4H-SiC (space group P63mc), C on Si's site next to Ti on Si's site, 4H polytype, charge -1, spin 1/2, on the quasi-cubic site of Si and the quasi-cubic site of Si, about C1 symmetry, nucleus: C with 4 C at 1.60 to 1.68 Å, part of the defect, 3.1 Å from the atom with the most spin by r2SCAN on HSE06 geometries (remark: in a test radical the isotropic part was over 25% off the all-electron value) => isotropic ¹³C hyperfine coupling a 108 MHz, axial ¹³C hyperfine coupling b (A∥ = a + 2b) 1.99 MHz
gas-phase dissociation W(CO)4(PMe3) → W(CO)3(PMe3) + CO by ωB97M-V//ωB97X-D3(BJ) (remark: not checked against measurements) => bond dissociation energy at 0 K 1.89 eV
SiH$_2$Cl$_2$* → SiHCl$_2$* + H* on tetragonal WSi$_2$(112), Si-terminated, 9.6 CO nm⁻² precoverage, lateral cell area: 1.24 nm² by harmonic transition-state theory on r2SCAN+rVV10//rev-vdW-DF2 (remark: the same calculation in rev-vdW-DF2 missed its lab check on clean surfaces' barriers; the surface itself rearranges; the layer rearranges into a lower form than its reference; the layer has a lower arrangement that the search missed; counts from the reactant's rearranged layer; the top may be too high, as its layer is in a higher form than the reactant's; the search may have missed a lower arrangement of the layer; may include a further rebuilding of the surface; the layer is metastable; only an estimate, as no saddle converged) => log10 of the forward rate constant in s⁻¹ (200 °C) -6.8, log10 of the forward rate constant in s⁻¹ (300 °C) -3.7, log10 of the forward rate constant in s⁻¹ (400 °C) -1.4
ordered inverse spinel dizinc stannate (space group P4$_1$22, tetragonal), Ag$_{\mathrm{i}}$ by HSE06 (remark: a lower state may be missing; less sure for a partly filled d or f shell; a charge may not be stable; the host's gap may be too narrow; the guest may have taken a host atom's site; this method missed its lab check) => transition level above valence band (+3/+2) 0.70 eV, transition level below conduction band (+3/+2) 2.61 eV
AbbA BccB → AbbA CaaC sliding of GaSe-type Ga$_2$SSe (S-Ga-Ga-Se from the bottom) on GaSe-type Ga$_2$SSe (Se-Ga-Ga-S from the bottom), registry given bottom first, anions in caps by HSE06-D3(BJ) on r2SCAN+rVV10 geometries (remark: not checked against measurements) => change in the electrostatic potential step (vacuum above minus below) -0.8 mV, switchable 2D polarization (half the magnitude of the change in the vertical dipole per area) 0.004 pC/m
β2 phase of the otherwise clean GaAs(001)-(2×4) surface, reaction Ga(C2H5)2* → GaC2H5* + H* + C2H4(g) (β-hydride elimination; the group's β H atom goes to a surface As atom that is two bonds from its site) at a threefold atom at the trench's edge and the dimer atom that it bears (Ga-H and As-Ga(C2H5)2), lateral cell area of 2.55 nm² by transition-state theory on HSE06-D3(BJ)//r2SCAN+rVV10 (remark: not checked against measurements) => log10 of the rate constant of crossing the barrier in s⁻¹ (from the start of the path, 400 °C) -4.3, log10 of the rate constant of crossing the barrier in s⁻¹ (from the start of the path, 550 °C) -1.1, log10 of the rate constant of crossing the barrier in s⁻¹ (from the start of the path, 700 °C) 1.1
O adlayer on the Al-terminated NiAl(100) surface, lateral cell area: 1.0 nm² by optB88-vdW//rev-vdW-DF2 (remark: not checked against measurements; lies above a mixture of thinner and denser layers in rev-vdW-DF2) => mean formation energy per adsorbate (4.0 per nm², against O2(g)) -4.29 eV
atomic N adsorbed on InP(100)-(2×2), ending in P dimers with one H each, adsorbate surface density 0.72 × 10¹⁸ m⁻² by r2SCAN+rVV10 (remark: not checked against measurements; at best metastable, as a reacted form is lower in r2SCAN+rVV10) => adsorption energy (negative if bound) -3.97 eV, adsorption energy (against half a free N2 molecule) 0.82 eV
gaseous BBr3(NCMe), name: (acetonitrile)tribromoboron by binary-encounter-Bethe (BEB) theory on G0W0 levels//ωB97X-D3(BJ) (remark: not checked against measurements) => total electron-impact ionization cross section at 10 eV 0.242 Å², total electron-impact ionization cross section at 12 eV 2.20 Å², total electron-impact ionization cross section at 15 eV 5.61 Å², total electron-impact ionization cross section at 20 eV 10.7 Å², total electron-impact ionization cross section at 30 eV 17.3 Å², total electron-impact ionization cross section at 50 eV 21.8 Å²
ordered Hf$_{0.5}$Zr$_{0.5}$O$_2$ (space group Pc, monoclinic), V$_{\mathrm{O}}$–Sc$_{\mathrm{Hf}}$ pair, polar orthorhombic phase, Hf and Zr in alternate (001) planes, charge 0, spin 1/2, on the O site with 2 Hf and 1 Zr at a mean 2.11 Å, about C1 symmetry, nucleus: O with 2 Zr at 2.05 to 2.16 Å and 1 Hf at 2.10 Å, 4.84 Å from the atom with the most spin by r2SCAN on HSE06 geometries (remark: in a test radical the isotropic part was over 25% off the all-electron value) => isotropic ¹⁷O hyperfine coupling a -10.5 MHz, axial ¹⁷O hyperfine coupling b (A∥ = a + 2b) -3.29 MHz
a-Ga-Zn-O (cation ratio Ga:Zn = 1:1), O atom (bonded to 1 Ga and 2 Zn; 3.96 Å from the defect) at an O vacancy holding one H (charge +1; as H on metal; the missing O was bonded to 2 Ga and 1 Zn; nearest metals Ga at 1.8 Å, Ga at 2.7 Å, Zn at 3.0 Å, Zn at 3.5 Å and Ga at 3.6 Å) by LAK on r2SCAN geometries (remark: such values missed their lab check; a learned potential made the glass) => quadrupole coupling C_Q of ¹⁷O 4.92 MHz
the reactant complex of the gas-phase ligand exchange PtH(CH3)(CO)2 + AlH3 → PtH2(CO)2 + AlH2(CH3), singlet by r2SCAN-D4//ωB97X-D3(BJ) (remark: not checked against measurements) => enthalpy at 298 K relative to the separated reactants -47.1 kJ/mol
N_O with added H near the a-Al$_2$O$_3$/a-InGaZn$_4$O$_7$ interface, 0.3 Å deep in a-Al$_2$O$_3$, measured from interface 1 by HSE06 (remark: one site in one model; includes a wider rearrangement of the stack; not checked against measurements) => binding energy (positive if bound) relative to a free H atom (charge +3 before and after) 4.37 eV, binding energy (positive if bound) relative to a free H atom (charge +2 before and after) 3.84 eV, binding energy (positive if bound) relative to a free H atom (charge 0 before and after) 4.53 eV, binding energy (positive if bound) relative to a free H atom (Fermi level at mid-gap of amorphous InGaZn4O7) 4.47 eV
reaction Hf(NH2)Cp2Cl2* → HfCp2Cl2* + NH2* on Hf/N-terminated HfN(100) by harmonic transition-state theory on rev-vdW-DF2 (remark: this method missed its lab check on barriers; an adsorbate's ring lies on the surface, and has nearly left its metal) => log10 of the forward rate constant in s⁻¹ (200 °C) -1.6, log10 of the forward rate constant in s⁻¹ (300 °C) 1.0, log10 of the forward rate constant in s⁻¹ (400 °C) 2.8
excess fluorine atom in a-TaN, for 50% equilibrium filling of the most stable site under ideal F$_2$ gas, averaged over the simulated samples by r2SCAN (remark: not checked against measurements; a most stable site has a host atom moved to another place, and a lower one may have been missed; a learned potential made the glass) => log10 of the gas pressure in bar (25 °C) -132.9, log10 of the gas pressure in bar (100 °C) -104.5, log10 of the gas pressure in bar (400 °C) -54.3
the reaction Al(CH3)3Cl* + Rh(CO)2* → Al(CH3)2Cl* + Rh(CH3)(CO)2* on Rh(100) by RPBE//rev-vdW-DF2 (remark: the path may rise further; a lower minimum lies just before the saddle; only an estimate, as no saddle converged; further bonds break past the saddle) => activation barrier from the separately adsorbed reactants 0.76 eV
α-cristobalite SiO$_2$(101) with 4.9 NH$_2$ per nm², etch step (*O)2SiF2 + HF(g) + HF(g) → (*O)SiF3 + *OH + HF(g) (HF breaking the Si-O back bond, with a second HF as the proton's relay; once the site has reacted with 1 HF), 1.63 nm² slab model by HSE06-D3(BJ)//r2SCAN+rVV10 with a CCSD(T) cluster correction (remark: r2SCAN+rVV10 missed its lab check on barriers; a higher saddle may lie on the way; the surface is metastable, as it has a lower form) => activation barrier (from the adsorbed state) 1.65 eV, transition-state energy (relative to the separated reactants) 0.42 eV, reverse barrier (from the adsorbed products) 0.98 eV
zincblende zinc monosulfide (space group F$\bar{4}$3m, cubic), migration of the Sn$_{\mathrm{Zn}}$–V$_{\mathrm{Zn}}$ pair, path: the lowest for long-range travel, charge 0 by HSE06 (remark: not checked against measurements) => migration barrier 1.32 eV
adsorbed CH$_3$C(CH$_3$)NCHCH$_2$ on Al-terminated Ni$_2$Al$_3$(10$\bar{1}$1) by rev-vdW-DF2 (remark: this method missed its lab check on binding energies) => harmonic free energy of adsorption at 10 Pa (200 °C) -1.30 eV, harmonic free energy of adsorption at 10 Pa (300 °C) -0.98 eV, harmonic free energy of adsorption at 10 Pa (400 °C) -0.65 eV
clean IrO$_2$(110), etch step *Ir + *OH + HCl(g) → *Ir-Cl + H2O(g) (HCl turning OH into H2O; once the site has reacted with 1 HCl), A = 1.20 nm² per surface cell by RPBE//r2SCAN+rVV10 (remark: not checked against measurements; other bonds change too) => reaction energy (from the separated reactants to the separated products, at the best site found) -0.15 eV
β-Si$_3$N$_4$(10$\bar{1}$0) surface terminated with 4.5 NH$_2$ and 4.5 NH per nm², band of the bend of NH bonded to Hf and Si (one mode per cell) at the reacting site after the step N-H* + HfCl4 → N-HfCl3* + HCl, A$_{cell}$ = 1.3 nm² by rev-vdW-DF2 (remark: such values missed their lab check in r2SCAN+rVV10; the product may have lower forms) => harmonic wavenumber 997 cm-1
the reaction CH3OH* → CH2OH* + H* on Ru(0001) precovered with 1.3 cod per nm², 1.59 nm² cell, cod: 1,5-cyclooctadiene by harmonic transition-state theory on RPBE//rev-vdW-DF2 => log10 of the forward rate constant in s⁻¹ (200 °C) 3.5, log10 of the forward rate constant in s⁻¹ (300 °C) 5.0, log10 of the forward rate constant in s⁻¹ (400 °C) 6.0, log10 of the backward rate constant in s⁻¹ (300 °C, per site at unit coverages) 5.6
ZrO$_2$($\bar{1}$11) (monoclinic, hydroxylated, bridging OH at 4.5 nm⁻²), surface Zr atom (bonded to 6 O, and to F of the adsorbate; 1.5 Å below the adsorbate-free surface's top heavy atom; one of 2 alike) beside intact adsorbed WF6, adsorbed at a surface density of 0.75 × 10¹⁴ per cm² by HSE06 ΔSCF on r2SCAN+rVV10 geometries (remark: its lab check passed, but had no case like this; its calibration, in a metal, may not carry over; a bond of the surface opens; less sure for a transition metal in a compound) => core-level Zr 3d5/2 binding energy (from the vacuum level of the adsorbate-free surface, calibrated to one measured line) 186.36 eV
gas-phase abstraction Rh(EtCp)(cod) + OH → Rh(cyclo[C(CHCH3)CHCHCHCH])(cod) + H2O, cod: 1,5-cyclooctadiene by transition-state theory with Eckart tunneling on ωB97M-V//ωB97X-D3(BJ) (remark: not checked against measurements; overstated, as the saddle lies below the reactants) => log10 of the reaction probability per collision (100 °C, high-pressure limit) -0.9, log10 of the reaction probability per collision (200 °C, high-pressure limit) -1.5, log10 of the reaction probability per collision (300 °C, high-pressure limit) -1.9, log10 of the reaction probability per collision (400 °C, high-pressure limit) -2.1
a-InGaZnO (In:Ga:Zn = 10:1:1), O atom (bonded to 3 In and 1 Ga; 3.60 Å from the defect) at an O vacancy holding one H (charge +1; as H on metal; the missing O was bonded to 2 Ga and 1 Zn; nearest metals Ga at 1.8 Å, Zn at 1.9 Å, Ga at 2.8 Å, Ga at 3.2 Å and In at 3.5 Å) by HSE06 on r2SCAN geometries (remark: such values missed their lab check; a learned potential made the glass) => quadrupole coupling C_Q of ¹⁷O -2.74 MHz
the gas-phase dissociation AsMe2(SiMe3) → AsMe2 + SiMe3 by ωB97M-V//ωB97X-D3(BJ) (remark: not checked against measurements) => bond dissociation energy at 0 K 2.87 eV
a-InGaZnO (In:Ga:Zn = 2:1:2), Zn atom (bonded to 4 O; 3.90 Å from the defect) at an O vacancy holding one H (charge +1; as H on metal; the missing O was bonded to 1 In and 3 Zn; nearest metals Zn at 1.9 Å, Zn at 2.3 Å, Zn at 2.5 Å, In at 2.8 Å and Zn at 3.8 Å) by HSE06 on r2SCAN geometries (remark: such values missed their lab check; a learned potential made the glass) => quadrupole coupling C_Q of ⁶⁷Zn 15.6 MHz
clean Cu(100), ordered monolayer of C6H6O (R-OH → RO* + ½ H2, R = phenyl), 5.26 molecules per square nanometre, with 2 in the computational cell by r2SCAN+rVV10 on rev-vdW-DF2 geometries (remark: this kind of calculation missed its lab check; such changes were mostly too negative) => change in work function on coating -0.51 eV
a-InGaZnO (In:Ga:Zn = 2:1:3), O atom (neighbours Zn at 1.95 Å (which has 4 O), Zn at 2.02 Å (4 O), In at 2.14 Å (5 O), In at 2.35 Å (5 O)), non-defective cell, melt-quench realization 2, spectrum broadened by 1 eV, photon energies calibrated using the experimental ZnO peak by LAK with a full core hole on r2SCAN geometries (remark: such values missed their lab check; a learned potential made the glass) => onset of the O K-edge absorption (where the cross-section reaches 0.25 Mb) 531.95 eV, centroid of the O K-edge absorption (over 528 to 548 eV) 538.14 eV, peak energy of the O K-edge absorption (1st of 2 peaks) 533.7 eV, peak energy of the O K-edge absorption (2nd of 2 peaks) 540.7 eV
copper dialuminide (space group I4/mcm, tetragonal), randomly distributed Zr_Al substitutional defects, c = 11.9/100 per lattice site, or 18% relative to Al sites only by PBEsol (remark: many defects may have changed form on relaxing) => density 5.11 g/cm³, volume change from the perfect crystal with as many sites (uncertain by 0.5 points or more) 4.9 %
ordered Ga$_{0.875}$Al$_{0.125}$As (space group F$\bar{4}$3m, cubic), Zn$_{\mathrm{i}}$, alloy with ordered site occupancies by DD-RSH-CAM (remark: a lower state may be missing; spin-orbit coupling matters here, and is left out; a charge may not be stable; this method missed its lab check) => transition level above valence band (+2/+1) 1.12 eV, transition level below conduction band (+2/+1) 0.59 eV, transition level above valence band (+1/0) 1.19 eV, transition level below conduction band (+1/0) 0.52 eV
beta-gallium sesquioxide (space group C2/m, monoclinic), Li$_{\mathrm{Ga}}$–Ca$_{\mathrm{Ga}}$ pair, global-minimum configuration found for each charge state by HSE06 (remark: the supercell may bias an open shell's anisotropy; not checked against measurements) => lowest principal value of the elastic dipole (positive if it expands the crystal) (charge -2, Fermi level at the valence band top) 10.5 eV, middle principal value of the elastic dipole (positive if it expands the crystal) (charge -2, Fermi level at the valence band top) 15.4 eV, highest principal value of the elastic dipole (positive if it expands the crystal) (charge -2, Fermi level at the valence band top) 18.5 eV